With LDA, we obtain for TiMo3Se2Te6 [P3m1, No. 156] a density of states within about 0.4 eV of the Fermi level of 0.305 states/eV per atom.

With HSE06, we obtain for the (11-20) surface of RuNiCu2 [R3m] (3.9 Å film) (remark: doubtful: the cells may be in different spin or electronic states, so their differences needn't come from the stated change) a net magnetic moment of 0.6 μB/atom.